1. (001)-oriented F4 H2 K1 Mg2 Na1 surface (P4/mmm, No. 123): r2SCAN+rVV10 surface energy σ 0.56 J/m²
2. (10-11)-oriented Sc1 Se2 Tb1 surface (P-3m1, No. 164): r2SCAN surface energy σ 0.92 J/m²
3. Sn2TeSe (Pmc21), (001) surface: r2SCAN+rVV10 surface energy σ 0.27 J/m²
4. TaVNiB2 (Imm2), (114) surface, no spin: r2SCAN surface energy σ 3.50 J/m²
5. (10-2)-oriented S3 V1 surface (P2_1/m, No. 11): r2SCAN+rVV10 (remark: may be polar) surface energy σ 0.42 J/m²
6. (110)-oriented Ba1 Bi1 K1 surface (Pnma, No. 62): r2SCAN+rVV10 surface energy σ 0.45 J/m²
7. (310)-oriented Al1 P5 Sc4 surface (I4/m, No. 87): r2SCAN surface energy σ 0.72 J/m²
8. (001)-oriented Cl5 Cs1 Ge2 surface (Pmn2_1, No. 31): r2SCAN+rVV10 surface energy σ 0.17 J/m²
9. Cs2DyAg3Te4 (Pnma), (100) surface: r2SCAN+rVV10 surface energy σ 0.41 J/m²
10. (01-18)-oriented As2 Mo1 Zn1 surface (R3m, No. 160): r2SCAN (remark: perhaps lowered by a distortion) surface energy σ 0.93 J/m²
11. Sc6O5N (Pmmm), (010) surface: r2SCAN surface energy σ 1.23 J/m²
12. TeO2 (P3221), (0001) surface: r2SCAN surface energy σ 0.16 J/m²